{"formula": "Tl8Al", "sg": "I4/mmm", "case": "keeping the In8Al lattice", "xc": "HSE06", "density of states within about 0.2 eV of the Fermi energy [states/eV per atom]": 0.392}
{"formula": "ordered InAl0.5Ga0.5Se3", "sg": "R3m", "xc": "HSE06+D3(BJ)", "calculated smallest valence-to-conduction band gap at the same k-point [eV]": 1.459}
{"formula": "CaLaGaGe", "sg": "Amm2", "xc": "LDA", "density of states within about 0.2 eV of the Fermi energy [states/eV per atom]": 0.507, "average Fermi velocity [10⁵ m/s]": 3.053}
{"formula": "Lu2Al3P3S3", "sg": "Pmm2", "xc": "N12", "mean atomic volume [Å3/atom]": 24}
{"formula": "C2H4N2Te2", "sg": "P21/c", "xc": "r2SCAN", "remark": "doubtful: it includes the strain energy of another functional's geometry", "E_form [eV per atom]": 0.2}
{"formula": "Y6ScInN8", "sg": "P2/m", "xc": "SevenNet-l3i5 (machine-learned potential)", "mean atomic volume [Å3/atom]": 14}
{"formula": "MgCu2SiSSe3", "sg": "P1", "case": "ordered P1 structure with 50% unlike-atom pairs", "xc": "SevenNet-l3i5 (machine-learned potential)", "arithmetic mean of the Voigt and Reuss shear moduli [GPa]": 22.21, "Hill Young's modulus EH [GPa]": 59.63, "Γ-point frequency of the computational cell's topmost phonon branch [cm-1]": 460.8, "total energy with respect to the Cm configuration with 67% unlike-atom pairs [meV/atom]": 10.90, "ν_VRH": 0.343, "polycrystalline P-wave velocity [km s⁻¹]": 4.642}
{"formula": "Cu2HgTiSe2Te2", "sg": "C2", "xc": "MACE-MPA-0 (machine-learned potential)", "bulk modulus B0 [GPa]": 43}